DFT results

Ti2ScB6 (R-3m) was studied in PET-OMAD-S (machine-learned potential), where its ΔE_f equals -1.05 eV atom⁻¹.